Simulation summary

When In4Al2NSbAs4 (space group Pm) is calculated with mBEEF (remark: doubtful: it includes the strain energy of another functional's geometry), the energy relative to the composition-weighted average of In4Al2NSb5 and In4Al2NAs5 in their Pm forms is 21.18 meV per atom.
When In4Al2NSb2As3 (space group Pm) is calculated with r2SCAN+D4 (remark: doubtful: it includes the strain energy of another functional's geometry), the energy relative to the composition-weighted average of In4Al2NSb5 and In4Al2NAs5 in their Pm forms is 21.32 meV per atom.